Computed values

## B2 N1 P1 [P-6m2], at 4.5 GPa
rev-vdW-DF2 results
volume: 11.7 Å³ per atom

## Ge3 N8 Si3 [P-6]
r2SCAN results
volume: 11.3 Å³ per atom

## Al4P2AsSb [Cm], +3% uniaxial strain along [010]
GFN1-xTB (tight binding) results
volume: 22.4 Å³ per atom

## As1 In3 P2 [I-4m2]
PET-OMat-S (machine-learned potential) results
volume: 27.5 Å³ per atom